Simulation summary

Ga₂In₂Au₇ [C2/m, No. 12]; LDA; electronic density of states near the Fermi level (within about 0.4 eV): 0.285 states/eV per atom
InAgY₄ [P4/mmm, No. 123], Ag-site Cu (CuAg), on 1 of 4 sublattice sites; PBEsol; electronic density of states near the Fermi level (within about 0.4 eV): 1.182 states/eV per atom
V₄C₂PS [P6̄m2, No. 187]; HSEsol; electronic density of states near the Fermi level (within about 0.4 eV): 0.416 states/eV per atom
Ti3WFe2 [P4/mmm]; r2SCAN; electronic density of states near the Fermi level (within about 0.4 eV): 0.585 states/eV per atom
Al₃CoMn₂ [P4/mmm, No. 123], neutral Co-on-Mn antisite defect (CoMn), periodic cell with 24 atoms; vdW-DF2; electronic density of states near the Fermi level (within about 0.4 eV): 0.626 states/eV per atom; DOS spin polarization near EF: -34.35 %; net μ_spin per cell: 16.11 Bohr magnetons; largest single-site spin moment (m_max): 2.303 Bohr magnetons
Ti5NbIr6 [Immm], neutral N interstitial, 24-atom cell; r2SCAN+SOC (remark: doubtful: the average over energy may be far from the value at the Fermi level itself, and can even change the other way); electronic density of states near the Fermi level (within about 0.4 eV): 0.466 states/eV per atom
MoZrCN [P3, No. 143]; r2SCAN; electronic density of states near the Fermi level (within about 0.4 eV): 0.442 states/eV per atom
Sr2Ag4SbAs3 [P-4m2], neutral As vacancy (8-fold site), 30-atom cell; HSE06; electronic density of states near the Fermi level (within about 0.4 eV): 0.197 states/eV per atom
Mg7Sb [P-6m2], neutral Mg vacancy (site 3 of 3), 48-atom cell; LDA (remark: doubtful); electronic density of states near the Fermi level (within about 0.4 eV): 0.402 states/eV per atom
NbTa₂Ti₅ [Fmm2, No. 42], neutral vacancy on the Ti sublattice (VTi) (site 1 of 3), periodic cell with 32 atoms; MS-PBEl; electronic density of states near the Fermi level (within about 0.4 eV): 1.419 states/eV per atom
Ir₂In₂O₇ [Fd3̄m, No. 227]; AM05; electronic density of states near the Fermi level (within about 0.4 eV): 0.626 states/eV per atom
ThCr2Si2-type Co₂LaSi₂ [I4/mmm, No. 139]; AM05; electronic density of states near the Fermi level (within about 0.4 eV): 0.799 states/eV per atom
AlGa₄Rh [I4/mcm, No. 140], Al-site Si (SiAl), on 1 of 4 sublattice sites; optB88-vdW (remark: doubtful); electronic density of states near the Fermi level (within about 0.4 eV): 0.331 states/eV per atom
Hf2TiMo9 [Immm]; HSE06; electronic density of states near the Fermi level (within about 0.4 eV): 0.504 states/eV per atom; mixing energy relative to TiMo₃ and HfMo₃ in the Immm structure: 6.076 meV atom⁻¹
Mg2InBi [P4/mmm], Sb substituting for Bi, 1 in 8; MS0; electronic density of states near the Fermi level (within about 0.4 eV): 0.382 states/eV per atom
ZrTiCuS₄ [Imma, No. 74], neutral vacancy on the Cu sublattice (VCu), periodic cell with 28 atoms; WC; electronic density of states near the Fermi level (within about 0.4 eV): 0.446 states/eV per atom